Task: estimate the r2SCAN+rVV10 result for a 3-atom Sn cluster on bare AlN(10-10) (lowest flat-lying form).
Answer: minimum Sn-Sn interatomic distance in the cluster 2.92 Å, distance to the nearest surface N atom 2.25 Å, Q_Bader of the cluster 0.08 e, net spin magnetization of the cluster by Hirshfeld partitioning 0.0 μ_B and E_adh, frozen free-cluster reference (positive = bound) 5.44 eV

Task: estimate the r2SCAN+rVV10 result for Sn_3/graphene (energetically best arrangement flat on the substrate).
Answer: minimum Sn-Sn interatomic distance in the cluster 2.83 Å, distance to the nearest surface C atom 3.66 Å, Q_Bader of the cluster 0.06 e, net spin magnetization of the cluster by Hirshfeld partitioning 2.0 μ_B and E_adh, frozen free-cluster reference (positive = bound) 0.47 eV

Task: estimate the r2SCAN+rVV10 result for 4-atom Sn nucleus on a Cu(100) substrate (energetically best arrangement flat on the substrate).
Answer: minimum Sn-Sn interatomic distance in the cluster 3.01 Å, distance to the nearest surface Cu atom 2.55 Å, Q_Bader of the cluster 0.68 e, net spin magnetization of the cluster by Hirshfeld partitioning 0.0 μ_B and E_adh, frozen free-cluster reference (positive = bound) 9.22 eV

Q: What does r2SCAN+rVV10 give for 4-atom Sn nucleus on a Mo(110) substrate (energetically preferred 3D or upright adsorption geometry)?
A: The minimum Sn-Sn interatomic distance in the cluster is 2.92 Å, the distance to the nearest surface Mo atom is 2.69 Å, the Q_Bader of the cluster is -0.32 e, the net spin magnetization of the cluster by Hirshfeld partitioning is 0.0 μ_B and the E_adh, frozen free-cluster reference (positive = bound) is 9.59 eV.

Task: estimate the r2SCAN+rVV10 result for Sn_6 cluster on the clean TiN(100) surface (energetically preferred 3D or upright adsorption geometry).
Answer: minimum Sn-Sn interatomic distance in the cluster 2.94 Å, distance to the nearest surface N atom 2.52 Å, Q_Bader of the cluster -0.69 e, net spin magnetization of the cluster by Hirshfeld partitioning 0.0 μ_B and E_adh, frozen free-cluster reference (positive = bound) 5.05 eV